## chlorine-terminated Si(001) 2×1 surface, band of the antisymmetric deformation of GeH3 bonded to Ge (2 modes per cell) at the reacting site after the step GeH4(g) + Cl* → GeH3* + HCl(g) (at a surface Ge atom next to Si), slab model with a cell area of 2.4 nm²
PBEsol results
remark: not checked against measurements; the product may have lower forms
IR band intensity per simulation cell (electric field along the surface normal): 0.3 km/mol

## amorphous SiO2 with a surface OH density of 4.1 nm⁻², band of the skeletal bend at Si bonded to C and three O (the higher in wavenumber of 2 such; one mode per cell) at the reacting site after the step O-H* + SiPh(OMe)3 → O-SiPh(OMe)2* + MeOH, slab model with a cell area of 1.5 nm²
PBEsol results
remark: not checked against measurements; one small patch, and a learned potential made the glass; the product may have lower forms; less sure, as it couples to atoms that were held
IR band intensity per simulation cell (electric field along the surface normal): 2.9 km/mol